Computed values

Task: estimate the PBEsol on rescaled r2SCAN geometries result for a F interstitial in NbN (P-6m2, #187) (1 bar F2 atmosphere, in the absence of compound formation) (remark: not checked against measurements).
Answer: log10 of the fluorine solubility (atoms per host atom) at 100 °C -18.5, log10 of the fluorine solubility (atoms per host atom) at 400 °C -12.6 and log10 of the fluorine solubility (atoms per host atom) at 800 °C -9.8

Task: estimate the PBEsol on rescaled r2SCAN geometries result for the bound vacancy–fluorine pair in Re (P63/mmc, #194) (equilibrated vacancies, P_F2 = 1 bar, provided no compound phase forms) (remark: not checked against measurements).
Answer: log10 of the fluorine solubility (atoms per host atom) at 100 °C -30.5, log10 of the fluorine solubility (atoms per host atom) at 400 °C -18.7 and log10 of the fluorine solubility (atoms per host atom) at 800 °C -13.2

Q: What does PBEsol on rescaled r2SCAN geometries give for a F interstitial in NiSi2 (Fm-3m, #225) (1 bar F2 atmosphere, in the absence of compound formation) (remark: not checked against measurements; beyond the dilute limit, so only a formal value)?
A: The log10 of the fluorine solubility (atoms per host atom) at 100 °C is 2.9, the log10 of the fluorine solubility (atoms per host atom) at 400 °C is -0.3 and the log10 of the fluorine solubility (atoms per host atom) at 800 °C is -1.7.

Q: What does r2SCAN+rVV10 on rescaled r2SCAN geometries give for a F interstitial in MoSi2 (I4/mmm, #139) (HF and H2 partial pressures of 1 bar each, compound formation neglected) (remark: not checked against measurements)?
A: The log10 of the fluorine solubility (atoms per host atom) at 100 °C is -73.4, the log10 of the fluorine solubility (atoms per host atom) at 400 °C is -42.7 and the log10 of the fluorine solubility (atoms per host atom) at 800 °C is -28.3.